Simulation summary

At the PBEsol+DMFT level, Cu3Au-type Ni3In shows a maximum PM-phase persistent d-shell moment of 0.199 μB, a maximum equal-time d-shell moment of 1.000 μB and a quasiparticle mass enhancement factor m*/mb of 1.893.

At the PBEsol+DMFT level, trigonal NbTaSi2C4 [P3m1, trigonal] (-2.4% [11-20] uniaxial strain) shows a maximum PM-phase persistent d-shell moment of 0.057 μB, a maximum equal-time d-shell moment of 1.630 μB and a quasiparticle mass enhancement factor m*/mb of 1.029.

At the PBEsol+DMFT level, cubic NiCo3 [Pm-3m, cubic] shows a maximum PM-phase persistent d-shell moment of 0.936 μB, a maximum equal-time d-shell moment of 1.658 μB and a quasiparticle mass enhancement factor m*/mb of 2.562.

At the PBEsol+DMFT level, cubic ZrCoPtZn [F-43m, cubic] (keeping the ZrCoNiZn lattice) shows a maximum PM-phase persistent d-shell moment of 0.566 μB, a maximum equal-time d-shell moment of 1.455 μB and a quasiparticle mass enhancement factor m*/mb of 1.850.

At the PBEsol+DMFT level, rhombohedral Ta2NiAl3 [R-3m, rhombohedral] shows a maximum PM-phase persistent d-shell moment of 0.057 μB, a maximum equal-time d-shell moment of 0.990 μB and a quasiparticle mass enhancement factor m*/mb of 1.069.

At the PBEsol+DMFT level, tetragonal WTaPd4 [P4/mmm, tetragonal] shows a maximum PM-phase persistent d-shell moment of 0.015 μB, a maximum equal-time d-shell moment of 0.773 μB and a quasiparticle mass enhancement factor m*/mb of 1.022.

At the PBEsol+DMFT level, TiN (under biaxial strain of +1% in the (001) plane) shows a maximum PM-phase persistent d-shell moment of 0.081 μB, a maximum equal-time d-shell moment of 1.426 μB and a quasiparticle mass enhancement factor m*/mb of 1.187.

At the PBEsol+DMFT level, tetragonal ordered ScW0.5Mo0.5 [P4mm, tetragonal] shows a maximum PM-phase persistent d-shell moment of 0.073 μB, a maximum equal-time d-shell moment of 1.729 μB and a quasiparticle mass enhancement factor m*/mb of 1.023.